{"compound": "KNiAl₂(PO₄)₃·2H₂O", "space_group": "C2/c, monoclinic", "method": "r²SCAN+U", "rms vibrational amplitude of potassium along a single axis at T = 0 K [Å]": 0.078, "rms vibrational amplitude of nickel along a single axis at T = 0 K [Å]": 0.042, "rms vibrational amplitude of aluminum along a single axis at T = 0 K [Å]": 0.043, "rms vibrational amplitude of hydrogen along a single axis at T = 0 K [Å]": 0.139, "rms vibrational amplitude of phosphorus along a single axis at T = 0 K [Å]": 0.040, "rms vibrational amplitude of oxygen along a single axis at T = 0 K [Å]": 0.060}
{"compound": "Ge₂Te₃", "space_group": "P-31m, trigonal", "method": "r²SCAN+rVV10", "rms vibrational amplitude of germanium along a single axis at T = 0 K [Å]": 0.048, "rms vibrational amplitude of tellurium along a single axis at T = 0 K [Å]": 0.043}